First-principles data

B2Cr5Si in #140, (103) facet | r²SCAN | work function 4.50 eV
FeIrBr6 in C2 | r2SCAN+U+rVV10 | volume 26.8 Å³/atom
Fe4Ni in #69 | r²SCAN | largest atomic moment 2.84 μB | magnetisation 2.31 T | size of the spin polarisation at Fermi level 66 % | lead of parallel spins over the best other order 36 meV per magnetic atom [lab value: Fe0.8Ni0.2 (alloy): saturation moment per atom 2.22 μB]
Au2GeNiO4 in #13 | r2SCAN+U | density 10.27 g/cm³ | energy above competing phases 16 meV/atom
AgSn2Th in #123, (211) facet | r²SCAN | surface energy 0.89 J/m2
AuGaS3Zn in #8, (110) facet | r2SCAN+rVV10 (remark: perhaps lowered by a distortion) | surface energy 0.51 J/m2
O8Sn3Ti in #71 | HSE06 | theoretical band gap 3.81 eV
Ca2CuSi in #160 | r²SCAN | density 2.61 g/cm³ | energy above competing phases 35 meV/atom | cohesive energy 3.57 eV/atom | states at Fermi level 0.73 per eV per atom
NiAuIn4 in P4/mmm | r²SCAN | magnetic moment 0.00 μB/atom
SnO in Cmcm | r2SCAN+rVV10 | density 6.20 g/cm³ | energy above competing phases 238 meV/atom | cohesive energy 4.38 eV/atom [lab value: SnO (P4/nmm): density 6.45 g/cm³ (given as specific gravity), cohesive energy 837.1 kJ/mol (standard enthalpy of atomisation at 298 K)]
CMg2Ni4 in #141 | r²SCAN | theoretical band gap 0.00 eV
LaN3Ta in #14 | r2SCAN with the gap of HSE06, with independent particles | highest principal long-wave refractive index 3.09 | energy of the single oscillator that stands for its dispersion 4.5 eV